DFT results

WC run on HfZr3O8 [Pmm2], neutral Cu_i, supercell of 24 atoms finished: net spin magnetisation per cell = 0.998 μB, maximum spin magnetic moment on a single atom = 0.114 μB
GGA-PBE run on Sn2STe [R-3m], (11-20) face, 6.4-Å-thick slab (remark: doubtful: it includes the strain energy of another functional's geometry) finished: surface formation energy = 0.39 J/m²